First-principles data

HSE06 predicts that a neutral vacancy on the phosphorus sublattice (V_P) in La2PTe (space group R-3m, No. 166) (28-atom cell, from the pure elements) (remark: doubtful: it includes the strain energy of another functional's geometry) has a formation energy of 4.29 eV.
r2SCAN+D3(BJ) predicts that a neutral vacancy on the oxygen sublattice (V_O) (site 3 of 4) in rhombohedral Zn2GeO4 (42-atom cell, from the pure elements) has a formation energy of 4.11 eV.
r2SCAN+rVV10 predicts that a neutral aluminum-on-iron antisite defect (Al_Fe) in Al8Fe4Lu (space group I4/mmm, No. 139) (26-atom cell, from the pure elements) has a formation energy of 0.70 eV.
HSE06 predicts that a neutral hafnium-on-lead antisite defect (Hf_Pb) in HfPbSc2O6 (space group R3, No. 146) (40-atom cell, from the pure elements) has a formation energy of -0.98 eV.
MACE-MPA-0 (machine-learned potential) predicts that a neutral vacancy on the zirconium sublattice (V_Zr) (site 1 of 2) in WNb2Zr2C5 (space group Cm, No. 8) (30-atom cell, from the pure elements) has a formation energy of 5.88 eV.
r²SCAN predicts that a neutral vacancy on the germanium sublattice (V_Ge) (next to 3 Te) in Ge2Bi2STe4 (space group R3m, No. 160) (36-atom cell, from the pure elements) (remark: doubtful: it includes the strain energy of another functional's geometry) has a formation energy of 0.51 eV.
optB88-vdW gives a neutral vacancy on the zinc sublattice (V_Zn) (5-fold site) in Zn8Cu3Ca3 (space group C2/m, No. 12) (28-atom cell, from the pure elements) (remark: doubtful: it includes the strain energy of another functional's geometry) a formation energy of 1.16 eV.
PBEsol gives a neutral zinc-on-strontium antisite defect (Zn_Sr) in ZnSrOTe (space group P63mc, No. 186) (32-atom cell, from the pure elements) a formation energy of 4.25 eV.
r²SCAN predicts that a neutral vacancy on the palladium sublattice (V_Pd) in PdPtHfSc (space group F-43m, No. 216) (32-atom cell, from the pure elements) has a formation energy of 1.78 eV.
r2SCAN+rVV10 predicts that a neutral titanium-on-rhodium antisite defect (Ti_Rh) (site 1 of 2) in Al2CuRh2FeTi2 (space group P-4m2, No. 115) (32-atom cell, from the pure elements) (remark: doubtful: it includes the strain energy of another functional's geometry) has a formation energy of 2.26 eV.
SOGGA11 gives a neutral vacancy on the nitrogen sublattice (V_N) (site 1 of 2) in Mo3TiHf2N6 (space group P1, No. 1) (36-atom cell, from the pure elements) (remark: doubtful: it includes the strain energy of another functional's geometry) a formation energy of 2.94 eV.
PET-OMat-S (machine-learned potential) predicts that a neutral Te vacancy in SnPtS3Te (space group P3m1) (24-atom cell, from the pure elements) (remark: doubtful: it includes the strain energy of another functional's geometry) has a formation energy of -0.31 eV.